compound, space group, theory, remark, result
ZnGa2Al, P4/mmm, r²SCAN, -, bare intraband plasma frequency ħω_p 12.06 eV; lowest unscreened intraband plasma energy over electric-field directions 11.32 eV; energy of the lowest plasmon mode 14.19 eV; localized surface plasmon resonance quality factor −ε1/ε2 at 633 nm 2.0; solar absorptivity of the opaque material 9 %; VLT (10 nm film) 7 %
Ca3LaP2N, Immm, r²SCAN, -, energy above the convex hull 60 meV atom⁻¹; atomization energy per atom 4.46 eV/atom; density 3.32 g cm⁻³
NiRhZnGa, F-43m, r²SCAN, -, Ni 3d orbital occupancy per atom 9.0; Ni 3d-band center vs. EF (occupied states) -2.09 eV; Rh 4d orbital occupancy per atom 8.6; Rh 4d-band center vs. EF (occupied states) -3.06 eV; Zn 3d orbital occupancy per atom 10; Zn 3d-band center vs. EF (occupied states) -7.72 eV
YSc2S3, Immm, r²SCAN, -, average QTAIM charge of Y 1.73 e; average QTAIM charge of Sc 1.62 e; average QTAIM charge of S -1.66 e
C24H16Cd2N14O6, P-1, r2SCAN + SOC, -, valence-band spin-splitting energy 0.00 meV; valence-band linear Rashba/Dresselhaus spin-splitting coefficient 0.00 eV Å; SOC-induced conduction-band spin splitting 0.00 meV; coefficient α of the linear-in-k spin splitting in the conduction band 0.00 eV Å
C24H32CuN8O4S2, P-1, r2SCAN+rVV10 shifted to the HSE06 gap, -, refractive index n (λ → ∞) 1.71; electronic contribution to the dielectric constant 2.94; RI at 589 nm 1.74; optical birefringence (λ → ∞) 0.195; birefringence at 589 nm 0.216; Abbe value 33
RhV3S8, C2, r2SCAN+rVV10, -, average QTAIM charge of Rh 0.51 e; average QTAIM charge of V 1.57 e; average QTAIM charge of S -0.65 e
K2PI5, I4mm, r2SCAN+rVV10, -, computed spin-orbit-corrected direct band-gap energy 1.93 eV
C15H17ClN2O, P-1, r2SCAN+rVV10, -, 11 component of the elastic stiffness tensor in Voigt notation 21.6 GPa; 12 component of the elastic stiffness tensor in Voigt notation 6.4 GPa; 13 component of the elastic stiffness tensor in Voigt notation 7.2 GPa; 22 component of the elastic stiffness tensor in Voigt notation 32.3 GPa; 23 component of the elastic stiffness tensor in Voigt notation 12.9 GPa; 33 component of the elastic stiffness tensor in Voigt notation 38.0 GPa
RbK3Au2Sb2, Pm, r2SCAN+rVV10, -, Rb 4p orbital occupancy per atom 6.0; occupied Rb 4p band center relative to the valence band maximum -11.98 eV; K 3p orbital occupancy per atom 6.0; occupied K 3p band center relative to the valence band maximum -14.77 eV; Au 5d orbital occupancy per atom 9.8; occupied Au 5d band center relative to the valence band maximum -3.67 eV
NbCo2B2, Cmc21, r²SCAN, "metallic, and in good metals electrons carry most of the heat", ratio of bulk to shear moduli (K/G) 1.86; longitudinal wave speed cL 7.66 km s⁻¹; vt 4.28 km s⁻¹; mean sound velocity vm 4.77 km s⁻¹; ΘD 667 K; κ_min 2.0 W/m-K
cubic perovskite RbCaH3, -, HSE06, -, computed VBM–CBM gap 4.46 eV